Calculated properties

Calculations on an In atom (bonded to 6 O at 2.07 to 2.31 Å) in amorphous InGaZnO4 (cooled at 3 K/ps) (defect-free, quenched sample 2) with DFT (r2SCAN) (remark: such values missed their lab check, which had only other elements; a learned potential made the glass) yield a ¹¹⁵In quadrupole coupling C_Q (eQV_zz/h) of -232 MHz and an EFG asymmetry parameter η of 0.61.

With PBE0-D3(BJ)//ωB97X-D3(BJ), we obtain for the gas-phase ligand exchange Al(C2H5)3 + Al(CH3)3 → Al(C2H5)2(CH3) + Al(C2H5)(CH3)2 (remark: not checked against measurements) an enthalpy change from reactants to products at 298 K of -0.3 kJ/mol.

Calculations on Heusler Cu2ZrAl in Fm-3m (cell and coordinates from the r²SCAN meta-GGA) with HSE06 + Boltzmann transport with a constant mean free path (remark: not checked against measurements) yield an orbital MR (B ⊥ I, Bλ = 100 T nm, three-axis average) of 0.19 %, an orbital MR (B ⊥ I, Bλ = 1000 T nm, three-axis average) of 11 %, a longitudinal orbital magnetoresistance Δρ/ρ at Bℓ = 100 T nm, averaged over three axes of 0.26 % and a longitudinal orbital magnetoresistance Δρ/ρ at Bℓ = 1000 T nm, averaged over three axes of 14 %.

With r2SCAN + defect scattering theory, we obtain for Cu vacancy in Cu in Fm-3m a dilute-limit defect resistivity per at.% of 1.59 μΩ cm per at.%.